Calculated properties

1. free-standing ZrO2 slab (parent phase: polar orthorhombic Pca21, orientation: (010), cation layers: 6), polar axis c, 2×1 cell, bare, doped with 2 Gd for Zr and 1 O vacancy per 54 Å² cell, dopants in the middle layers: one-shot HSE06 on r2SCAN+rVV10 orbitals and geometries (remark: not checked against measurements; the doped film is only metastable; includes a rearrangement of a face) energy to dissolve cubic bixbyite Gd2O3 in the host and precipitate monoclinic ZrO2 -0.203 eV per Gd